Calculated properties

r²SCAN+rVV10 predicts that a C atom (in C5CrO5; bonded to O and Cr; one of 5 alike) of the adsorbed product of the step Cr(CO)6 → Cr(CO)5* + CO on hydroxylated α-Al2O3(0001), with 15.3 bridging OH per nm² (coverage 0.73 per nm²) (remark: the product may have lower forms) has a C-O bond distance of 1.15 Å, a C-Cr bond distance of 1.90 Å and a vertical offset Δz from the highest non-H atom of the pre-adsorption surface of 2.5 Å. r²SCAN+rVV10 predicts that a C atom (in C4FeO4; bonded to O and Fe; one of 4 alike) of the adsorbed product of the step Fe(CO)5 → Fe(CO)4* + CO on monoclinic HfO2(-111) hydroxylated to 2.3 bridged and 2.3 terminal OH groups/nm² (areal coverage of 0.76 per square nanometer) (remark: the product may have lower forms) has a C-O bond distance of 1.17 Å, a C-Fe bond distance of 1.76 Å and a vertical offset Δz from the highest non-H atom of the pre-adsorption surface of 1.1 Å. r2SCAN predicts that the (C_{O}–Y_{Hf}) defect complex in HZO (space group Pc, no. 7) (orthorhombic (polar), (001) planes occupied alternately by Hf and Zr, defect charge -1, O site with CN = 4, C1 local symmetry) has a carbon–oxygen bond distance in the defect center of 1.576 Å and a total spin moment m_spin of 0 μ_B. r²SCAN+rVV10 gives a C atom (bonded to O and 2 C; one of 2 alike) of intact adsorbed 2,2,6,6-tetramethyl-3,5-heptanedione (enol) on adsorbate-free Cu(111) (areal coverage of 0.67 per square nanometer) a C-O bond distance of 1.27 Å, a shortest C–C bond of 1.42 Å, a largest bonded C–C distance of 1.53 Å and a vertical offset Δz from the highest non-H atom of the pre-adsorption surface of 3.3 Å. r²SCAN+rVV10 predicts that a C atom (bonded to O and Co, and to 2 Ru and Al of the surface; one of 2 alike) of intact adsorbed dicobalt hexacarbonyl tert-butylacetylene on bare, unpassivated (110) RuAl (areal coverage of 1.00 per square nanometer) (remark: partly dissociated, with a bond stretched by over 18%; at best metastable, as a reacted form is lower) has a C-O bond distance of 1.23 Å, a C-Co bond distance of 1.91 Å, a minimum C–Ru bond distance to the substrate of 2.01 Å, a d_max(C–Ru_surf) of 2.28 Å, a d(C–Al_surf) of 2.37 Å and a vertical offset Δz from the highest non-H atom of the pre-adsorption surface of 1.6 Å. r²SCAN+rVV10 gives a C atom (in CO; bonded to O, and to Al of the surface) of the adsorbed product of the step CoCp(CO)2 → Co(C5H5)(CO)* + CO* on adsorbate-free Al(111) (areal coverage of 0.91 per square nanometer) (remark: the product may have lower forms) a C-O bond distance of 1.15 Å, a d(C–Al_surf) of 2.00 Å and a vertical offset Δz from the highest non-H atom of the pre-adsorption surface of 2.0 Å.